Crystal	Space group	Case	Functional	Remark	Result
m-HfO2	-	complex formed by a N interstitial and Ta on the Hf site, charge +1, spin 1/2, about C1 symmetry, nucleus: O with 2 Hf at 2.07 Å and 1 Ta at 2.09 Å, 2.61 Å from the atom with the most spin	PBEsol on HSE06 geometries	this charge is never the stable one	isotropic ¹⁷O HFCC -6.56 MHz; axial component of the ¹⁷O hyperfine tensor, (A∥ − A_iso)/2 -5.40 MHz; integrated spin magnetization in the atom's Voronoi volume 0.033 electrons
cubic Y2O3	Ia-3	N on O's site next to Si on Y's site, charge +3, spin 1/2, on the Y site with 6 O at a mean 2.28 Å, about C1 symmetry, nucleus: O with 4 Y at 2.22 to 2.35 Å, 3.12 Å from the atom with the most spin	HSE06 hybrid DFT	-	isotropic ¹⁷O HFCC -1.60 MHz; axial component of the ¹⁷O hyperfine tensor, (A∥ − A_iso)/2 -1.30 MHz; e²qQ/h for ¹⁷O 0.64 MHz; asymmetry parameter η 0.66; integrated spin magnetization in the atom's Voronoi volume 0.006 electrons; Np↑ − Np↓ in the atom's PAW sphere 0.005 electrons
baddeleyite (ZrO2)	-	complex formed by a H interstitial and La on the Zr site, charge +1, spin 1/2, about C1 symmetry, nucleus: O with 1 O at 2.10 Å and 4 Zr at 2.22 to 2.45 Å, 2.1 Å from the atom with the most spin	PBEsol on HSE06 geometries	a lower, rearranged state exists	isotropic ¹⁷O HFCC -51.6 MHz; axial component of the ¹⁷O hyperfine tensor, (A∥ − A_iso)/2 -61.2 MHz; e²qQ/h for ¹⁷O -5.74 MHz; integrated spin magnetization in the atom's Voronoi volume 0.393 electrons
HfZrO4	Pc	La on Hf's site next to a vacancy of O, polar orthorhombic phase, Hf and Zr in alternate (001) planes, charge 0, spin 1/2, on the O site with 2 Hf and 1 Zr at a mean 2.11 Å, about C1 symmetry, nucleus: O with 2 Hf at 2.12 to 2.24 Å and 2 Zr at 2.15 to 2.20 Å, 2.2 Å from the atom with the most spin	PBEsol on HSE06 geometries	-	isotropic ¹⁷O HFCC -10.2 MHz; axial component of the ¹⁷O hyperfine tensor, (A∥ − A_iso)/2 -1.46 MHz; e²qQ/h for ¹⁷O -1.22 MHz; integrated spin magnetization in the atom's Voronoi volume 0.011 electrons
β-Ga2O3	C2/m	Ca on Ga's site, charge +1, spin 1, on the Ga site with 6 O at a mean 2.00 Å, about C1 symmetry, nucleus: O with 3 Ga at 1.91 to 2.06 Å, 4.92 Å from the atom with the most spin	r²SCAN on HSE06 geometries	in a test radical the isotropic part was over 25% off the all-electron value	isotropic ¹⁷O HFCC -40.9 MHz; axial component of the ¹⁷O hyperfine tensor, (A∥ − A_iso)/2 -30.1 MHz
α-Al2O3	R-3c	La on Al's site next to Zn on Al's site, charge 0, spin 1/2, about C1 symmetry, nucleus: O with 2 Al at 1.87 to 1.91 Å, 1 Zn at 2.06 Å, 1 O at 2.14 Å and 1 La at 2.19 Å, 2.14 Å from the atom with the most spin	PBEsol on HSE06 geometries	-	isotropic ¹⁷O HFCC -55.3 MHz; axial component of the ¹⁷O hyperfine tensor, (A∥ − A_iso)/2 -52.2 MHz; e²qQ/h for ¹⁷O -4.34 MHz; integrated spin magnetization in the atom's Voronoi volume 0.318 electrons
alpha-quartz SiO2	-	complex formed by a Cu interstitial and Sn on the Si site, charge 0, spin 1/2, about C1 symmetry, nucleus: O with 2 Si at 1.61 to 1.62 Å, 3.2 Å from the atom with the most spin	r²SCAN on HSE06 geometries	this charge is never the stable one; in a test radical the isotropic part was over 25% off the all-electron value	isotropic ¹⁷O HFCC -37.7 MHz; axial component of the ¹⁷O hyperfine tensor, (A∥ − A_iso)/2 -4.03 MHz
rutile GeO2	P42/mnm	vacancy of O next to a vacancy of O, charge +1, spin 1/2, about C2h symmetry, nucleus: O with 3 Ge at 1.85 to 1.95 Å, 3.42 Å from the atom with the most spin, mean of 4 alike	r²SCAN on HSE06 geometries	in a test radical the isotropic part was over 25% off the all-electron value	isotropic ¹⁷O HFCC -2.90 MHz; axial component of the ¹⁷O hyperfine tensor, (A∥ − A_iso)/2 -0.48 MHz
ZrSiO4	I41/amd	complex formed by La on the Zr site and La on the Zr site, charge +2, spin 2, about C2 symmetry, nucleus: O with 1 Si at 1.65 Å and 1 Zr at 2.12 Å, with the most spin, mean of 2 alike	DD-PBE0 on HSE06 geometries	the defect's images may have set the spin's place	isotropic ¹⁷O HFCC -12.5 MHz; axial component of the ¹⁷O hyperfine tensor, (A∥ − A_iso)/2 -24.3 MHz; e²qQ/h for ¹⁷O -10.1 MHz; integrated spin magnetization in the atom's Voronoi volume 0.598 electrons
A-La2O3	-	complex formed by N on the O site and N on the O site, charge +2, spin 1, on the O site with 6 La at a mean 2.73 Å and the O site with 4 La at a mean 2.39 Å, about Cs symmetry, nucleus: O with 4 La at 2.36 to 2.42 Å, 3.15 Å from the atom with the most spin, mean of 2 alike	HSE06 hybrid DFT	-	isotropic ¹⁷O HFCC -1.35 MHz; axial component of the ¹⁷O hyperfine tensor, (A∥ − A_iso)/2 -0.76 MHz; integrated spin magnetization in the atom's Voronoi volume 0.014 electrons; Np↑ − Np↓ in the atom's PAW sphere 0.009 electrons
hafnon (HfSiO4)	-	complex formed by a H interstitial and Al on the Si site, charge -1, spin 1/2, about C1 symmetry, nucleus: O with 1 Al at 1.75 Å, 1 H at 1.90 Å and 2 Hf at 2.04 to 2.20 Å, 1.9 Å from the atom with the most spin	PBEsol on HSE06 geometries	this charge is never the stable one	isotropic ¹⁷O HFCC -54.3 MHz; axial component of the ¹⁷O hyperfine tensor, (A∥ − A_iso)/2 -19.7 MHz; e²qQ/h for ¹⁷O 0.72 MHz; integrated spin magnetization in the atom's Voronoi volume 0.120 electrons
c-In2O3	-	Ag on the In site, charge +1, spin 1/2, on the In site with 6 O at a mean 2.18 Å, about Ci symmetry, nucleus: O with 1 Ag at 2.04 Å and 3 In at 2.21 to 2.26 Å, 2.04 Å from the atom with the most spin, mean of 4 alike	DD-PBE0 on HSE06 geometries	-	isotropic ¹⁷O HFCC -9.23 MHz; axial component of the ¹⁷O hyperfine tensor, (A∥ − A_iso)/2 -6.61 MHz; e²qQ/h for ¹⁷O -7.47 MHz; integrated spin magnetization in the atom's Voronoi volume 0.035 electrons
MgO	Fm-3m	Os on the Mg site, charge +2, spin 1, about D4h symmetry, nucleus: O with 6 Mg at 2.05 to 2.13 Å, 4.68 Å from the atom with the most spin, mean of 16 alike	HSE06 hybrid DFT	-	isotropic ¹⁷O HFCC -0.21 MHz; axial component of the ¹⁷O hyperfine tensor, (A∥ − A_iso)/2 -0.18 MHz; e²qQ/h for ¹⁷O -0.22 MHz; asymmetry parameter η 0.50; integrated spin magnetization in the atom's Voronoi volume 0.001 electrons; Np↑ − Np↓ in the atom's PAW sphere 0.001 electrons